Task: estimate the optB88-vdW result for Te substituting for Br (next to 2 K, 3 Rb and 1 Tl) in Rb2KTlBr4 (space group P2/m) (1 in 16).
Answer: net spin moment of the cell 1 μB and largest spin moment on one atom 0.594 μB